WMoO₆ (Amm2), uniaxially strained by -1.5% along [010] by PET-OMat-S (machine-learned potential) => strain-induced change in total energy 1.620 meV/atom, σ_uniaxial (tensile > 0) -2.424 GPa
zinc-blende CuCl (F-43m), +1.5% uniaxial strain along [110] by DFT-PBE => strain-induced change in total energy 0.382 meV/atom, σ_uniaxial (tensile > 0) 0.496 GPa